formula, method, remark, result
"MAX-phase Zr2InN(0001)/fcc gold(110) interface, fit 3", r²SCAN+rVV10, -, work of separation 4.06 J/m²; shortest distance across 2.72 Å; contact potential -0.464 eV
hexagonal PtSn(10-10)/monoclinic scandium disilicate (010) interface, r²SCAN+rVV10, this method failed a lab check: work of separation, work of separation 1.14 J/m²
cubic strontium sulfide (100)/cubic strontium titanate (100) interface, r²SCAN+rVV10, -, work of separation 0.711 J/m²; shortest distance across 2.47 Å; interface dipole -0.432 eV
cubic germanium(100)/cubic lanthanum nitride (100) interface, r²SCAN+rVV10, -, work of separation 1.24 J/m²; shortest distance across 1.91 Å; interface dipole 2.04 eV
fcc silver(111)/β-TeO3(0001) interface, r²SCAN+rVV10, this method failed a lab check: work of separation, work of separation 2.31 J/m²
monoclinic AlGa3N4(010) [wurtzite (11-20)]/chalcopyrite magnesium germanium phosphide (100) interface, r²SCAN+rVV10, -, work of separation 1.28 J/m²; shortest distance across 1.78 Å; interface dipole -0.325 eV
monoclinic tantalum pentoxide (100)/rhombohedral MgPdF6(01-12) interface, r²SCAN+rVV10, -, work of separation 0.561 J/m²; shortest distance across 2.22 Å; interface dipole 0.0402 eV
hexagonal carbon(0001)/monoclinic arsenic trisulfide (010) interface, r²SCAN+rVV10, this method failed a lab check: work of separation, work of separation 0.276 J/m²
bcc niobium(110)/rhombohedral sodium lutetium sulfide (10-14) interface, r²SCAN+rVV10, this method failed a lab check: work of separation, work of separation 1.38 J/m²
orthorhombic ruthenium diantimonide (010)/trigonal zirconium diselenide (0001) interface, r²SCAN+rVV10, -, work of separation 0.202 J/m²; shortest distance across 2.71 Å; interface dipole -0.398 eV
cubic barium telluride (100)/cubic rubidium calcium fluoride (100) interface, r²SCAN+rVV10, -, work of separation 0.471 J/m²; shortest distance across 2.82 Å; interface dipole 1.38 eV
γ′-Cu3Al(100)/orthorhombic titanium monosilicide (110) interface, r²SCAN+rVV10, -, work of separation 2.52 J/m²; shortest distance across 2.27 Å; contact potential 0.559 eV
Fm-3m LiBr(110) on R-3m KPrTe2(10-14), r²SCAN+rVV10, -, work of separation 0.375 J/m²; shortest distance across 2.82 Å; interface dipole 0.179 eV
hexagonal cadmium sulfide (10-10)/rosiaite-type lead metaantimonate (10-11) interface, r²SCAN+rVV10, -, work of separation 0.607 J/m²; shortest distance across 2.19 Å; interface dipole 0.112 eV
fcc aluminum(100)/orthorhombic bismuth indate (100) interface, r²SCAN+rVV10, this method failed a lab check: work of separation, work of separation 2.14 J/m²
orthorhombic disilicon dinitride oxide (110)/orthorhombic bismuth vanadate (010) interface, r²SCAN+rVV10, -, work of separation 2.13 J/m²; shortest distance across 1.66 Å; interface dipole 0.0225 eV
orthorhombic rubidium trisulfide (010)/hexagonal gallium nitride (11-20) interface, r²SCAN+rVV10, -, work of separation 0.727 J/m²; shortest distance across 2.47 Å; interface dipole -2.83 eV
hexagonal tungsten mononitride (10-10)/orthorhombic AlO2H(100) interface, r²SCAN+rVV10, this method failed a lab check: work of separation, work of separation 0.612 J/m²
Fd-3m Ti2C(110) on Fm-3m Cu(110), r²SCAN+rVV10, -, work of separation 4.12 J/m²; shortest distance across 2.43 Å; contact potential -0.909 eV
cubic hafnium oxide (110)/cubic strontium zirconate (110) interface, r²SCAN+rVV10, -, work of separation 2.14 J/m²; shortest distance across 1.99 Å; interface dipole -0.0273 eV
orthorhombic BaPd(010)/cubic cadmium selenide (110) interface, r²SCAN+rVV10, this method failed a lab check: work of separation, work of separation 1.17 J/m²
P-6m2 TaN(10-10) on Fm-3m TiN(100), r²SCAN+rVV10, -, work of separation 3.73 J/m²; shortest distance across 2.01 Å; contact potential 2.61 eV
titanium disilicide (010) [Cmcm]/cubic LaNi2(100) interface, r²SCAN+rVV10, -, work of separation 3.99 J/m²; shortest distance across 2.21 Å; contact potential 1.81 eV
film of copper(111) on anti-CdI2-structured diniobium carbide (0001), r²SCAN+rVV10, -, work of separation 4.26 J/m²; work of adhesion (at most twice the metal's surface energy) 3.71 J/m²; contact angle 0 degrees; spacing 2.18 Å
P4/nmm PrOCl(001) on I4/mmm Pr2O2Te(101), r²SCAN+rVV10, -, work of separation 0.357 J/m²; shortest distance across 3.00 Å; interface dipole -0.0221 eV
rhombohedral germanium telluride (11-20)/trigonal silica(01-11) interface, r²SCAN+rVV10, -, work of separation 0.127 J/m²; shortest distance across 1.85 Å; interface dipole -0.303 eV
fcc platinum(111)/tetragonal cadmium diarsenide (110) interface, r²SCAN+rVV10, this method failed a lab check: work of separation, work of separation 2.10 J/m²
trigonal magnesium chloride (0001)/cubic strontium oxide (100) interface, r²SCAN+rVV10, -, work of separation 0.234 J/m²; shortest distance across 3.31 Å; interface dipole -0.232 eV
monoclinic hafnium tritelluride (001)/cubic scandium oxide (110) interface, r²SCAN+rVV10, this method failed a lab check: work of separation, work of separation 0.440 J/m²
"Cmc21 Rb2Se3(010) on Fd-3m Si(110), fit 3", r²SCAN+rVV10, -, work of separation 0.797 J/m²; shortest distance across 2.40 Å; interface dipole -2.98 eV
P6/mmm HfB2(0001) on Fddd TiSi2(001), r²SCAN+rVV10, -, work of separation 4.33 J/m²; shortest distance across 2.61 Å; contact potential 1.11 eV
Pnna GeAsSe(001) on R-3m BaTiF6(10-10), r²SCAN+rVV10, -, work of separation 0.181 J/m²; shortest distance across 2.99 Å; interface dipole -0.0496 eV